(010)-oriented O4SnTi surface in No. 8, outermost layer O, subsurface TiSnO2, from the bulk band edges; hybrid DFT (HSE06); CBM depth below vacuum 5.0 eV
Cs(NH3)OH in P21/c, (001) surface, ending in H (out of CsH2) over O, O, H, CsH (out of CsH2), H, N, H, 2 H, Cs, H, N, N, H, Cs, 2 H, H, N, H and CsH2, from the bulk band edges; hybrid DFT (HSE06); CBM depth below vacuum -0.1 eV
(101)-oriented BaSnSr surface in No. 62, outermost layer BaSn, subsurface Ba, from the bulk band edges; hybrid DFT (HSE06); CBM depth below vacuum 2.3 eV
(0001)-oriented Mg3Nb6O11 surface in No. 164, outermost layer a half-occupied layer of Mg, subsurface Mg and 3 O, from the bulk band edges; hybrid DFT (HSE06); CBM depth below vacuum 2.0 eV
(010)-oriented As6Ca5Sn2 surface in No. 55, outermost layer Ca, subsurface As, from the bulk band edges; hybrid DFT (HSE06); CBM depth below vacuum 1.9 eV
(110)-oriented AgGaGeSe4 surface in No. 82, outermost layer a half-occupied layer of Se, subsurface AgGaSe2, from the bulk band edges; r2SCAN+rVV10; CBM depth below vacuum 5.0 eV
(100)-oriented CaH6KN3 surface in No. 14, outermost layer a half-occupied layer of H, subsurface a half-occupied layer of H and N, from the bulk band edges; DFT (r2SCAN); CBM depth below vacuum 1.1 eV
(111)-oriented tavorite-type FO4PV surface, outermost layer O (out of OF), subsurface PO, from the bulk band edges; hybrid DFT (HSE06); CBM depth below vacuum 5.8 eV
CuIn2PS2 in I-4m2, (116) surface, ending in InS over CuP, from the bulk band edges; DFT (r2SCAN); CBM depth below vacuum 4.7 eV
(110)-oriented α-MnMoO4 surface in No. 12, outermost layer O, subsurface O and Mn2O4, from the bulk band edges; hybrid DFT (HSE06); CBM depth below vacuum 2.9 eV
(10-12)-oriented AgInMo2O8 surface in No. 164, outermost layer O (out of MoO4), subsurface MoO3 (out of MoO4) and AgIn, from the bulk band edges; hybrid DFT (HSE06); CBM depth below vacuum 3.7 eV
(11-20)-oriented phenacite-type Li2MoO4 surface, outermost layer O, subsurface 2 O, from the bulk band edges; hybrid DFT (HSE06); CBM depth below vacuum 3.5 eV